First-principles data

HSE06-D3//r²SCAN+rVV10 gives AlEt3 adsorbed on Si(110), with one H on each top Si atom (coverage 0.80 per nm², intact) (remark: not checked against measurements; counts from the monomer, though the vapour can be largely dimers) an E$_{ad}$ (negative values indicate attraction to the surface) of -0.74 eV.